According to r2SCAN+U, F6 Fe1 K2 (C2/m, No. 12) has an other spins edge below the valence band top of 1.03 eV and an other spins edge above the conduction band bottom of 1.71 eV.